Computed values

Formula & Case & Functional & Remark & Scavenging energy to move this site's O into the electrode (negative if favourable) (on an inner site of the electrode's N, which is pushed towards the interface or into it) [eV] \\
\hline
vacancy on an O site in a stack of amorphous Al₂O₃ with TiN(001) electrodes on both sides & N = 8.6×10¹³ cm⁻², a-Al₂O₃ site coordinated to 3 Al, 5.3 Å from the electrode's outermost plane at interface 2 & LAK & one site in one model; not checked against measurements & 5.57 \\